Simulation summary

Task: estimate the HSE06@PBE result for orthorhombic antimony selenoiodide (space group Pnma, No. 62).
Answer: calculated smallest direct gap 2.056 eV

Task: estimate the HSE06+D3 result for rhombohedral GeCl3 (space group R-3, No. 148).
Answer: calculated smallest direct gap 4.892 eV and median energy of the optical transitions 10.28 eV

Task: estimate the M08-SO result for SbICl6 (space group P-421m).
Answer: calculated smallest direct gap 4.036 eV

Task: estimate the DFT-HSE06 result for tetragonal cesium palladium mercury bromide (Cs2PdHgBr6) (space group I4/mmm, No. 139) (uniaxial strain ε = -1% along [100]).
Answer: calculated smallest direct gap 2.628 eV, energy relative to the unstrained cell 0.155 meV/atom and uniaxial stress, positive in tension -0.123 GPa